Computed values

r²SCAN predicts that CaNb2CN2 (space group R-3m) has a volume per atom of 11.8 Å³/atom. HSE06 predicts that ZnSi6C6 (space group P-3m1) (no spin) has a volume per atom of 11.1 Å³/atom.